formula	system	functional	remark	result
GaAs (F-43m) with F on 3.12% of the As sites (6.9×10²⁰ cm⁻³)	periodic array of neutral dopants, at the undoped r2SCAN lattice, site symmetry mm2, no spin-orbit coupling	LAK on r2SCAN geometries	not checked against measurements	energy of the conduction valley at L relative to the band edge (undoped host) 0.269 eV; change on doping in the energy of the conduction valley at L relative to the band edge -0.086 eV
oxygen-doped GaP (F-43m) with a dopant concentration of 7.7×10²⁰ atoms/cm³ (3.12% of the phosphorus replaced)	periodically repeated neutral dopants, lattice constants fixed at the undoped r2SCAN values, no SOC	TASK on r2SCAN geometries	not checked against measurements	energy of the conduction valley at L relative to the band edge (undoped host) 0.232 eV; energy of the conduction valley at Γ relative to the band edge (undoped host) 0.797 eV